First-principles data

Q: What does GGA-PBE give for Ag2FBr (Pmmn) (remark: doubtful: the gap is so narrow that the bands may be crossed or inverted)?
A: The calculated bandgap is 0.02 eV.

Q: What does GGA-PBEsol give for TaGe (P63/mmc)?
A: The mean atomic volume is 16.5 A^3/atom.

Task: estimate the r²SCAN result for SrCd<sub>2</sub>Si<sub>2</sub> (strontium cadmium silicide) (P-3m1).
Answer: formation energy from the elements -0.03 eV atom⁻¹

Q: What does GGA-PBE give for K1 Na1 Pt4 S3 Se3 (Cm) (+1.6% equibiaxial strain in (001), other strain components zero)?
A: The calculated bandgap is 0.96 eV.

Q: What does DFT-LDA give for Mo2 S7 Te1 W2 (P3m1) (remark: doubtful: it includes the strain energy of another functional's geometry)?
A: The formation energy from the elements is -0.94 eV atom⁻¹.

Q: What does revPBE give for C1 Ga1 Ge1 Ta1 (R3m)?
A: The electronic density of states near the Fermi level (within about 0.2 eV) is 0.499 states/eV per atom and the avg. Fermi velocity v<sub>F</sub> is 4.468 10⁵ m/s.

Q: What does GGA-PBEsol give for intermetallic WNi<sub>2</sub>Al (Fm-3m)?
A: The calculated bandgap is 0.00 eV.

Task: estimate the r²SCAN result for In1 O3 P1 (R3m).
Answer: hole eff. mass (directional harmonic avg.) 1.012 m0